wurtzite GaN (space group P63mc), Fe on Ga's site next to interstitial N, charge -1, spin 3/2, about Cs symmetry, nucleus: Ga with 4 N at 1.92 to 1.96 Å, 3.06 Å from the atom with the most spin, mean of 2 alike; r2SCAN on HSE06 geometries; ⁶⁹Ga quadrupole coupling constant: -10.8 MHz; integrated spin magnetization in the atom's Voronoi volume: 0.006 electrons
β-gallium oxide (space group No. 12), rhenium-for-gallium substitution (Re<sub>Ga</sub>), charge +3, spin 1/2, on the Ga site with 6 O at a mean 2.00 Å, about Cs symmetry, nucleus: Ga with 4 O at 1.81 to 1.94 Å, 3.53 Å from the atom with the most spin, mean of 2 alike; PBEsol on HSE06 geometries; ⁶⁹Ga quadrupole coupling constant: 30.4 MHz; integrated spin magnetization in the atom's Voronoi volume: 0.002 electrons